Calculations on neutral V_B (site 2 of 2) in Rh6B2Sn3Bi2 (space group No. 189) (26-site supercell) with DFT (r2SCAN) yield a density of states N(E) averaged over approximately EF ± 0.4 eV of 0.391 states/eV per atom. Calculations on S_Se (6-fold site) in ZrCuCsSe3 (space group No. 63) (1 out of 18) with DD-r2SCANH yield a computed largest spacing between adjacent energy levels near the Fermi level of 1.247 eV and a computed HOMO-LUMO energy gap ΔEHL of 1.247 eV. With DFT (r2SCAN), we obtain for Lu_Sc in AgNi2Sc (space group No. 123) (with 12.5% lutetium) (remark: doubtful: differences from other cells or methods may come from unequal k-meshes, smearings or other settings) a density of states N(E) averaged over approximately EF ± 0.4 eV of 0.396 states/eV per atom. Calculations on Hf5CN4 (space group I4/mmm) with DFT (r2SCAN) yield a density of states N(E) averaged over approximately EF ± 0.2 eV of 0.267 states/eV per atom.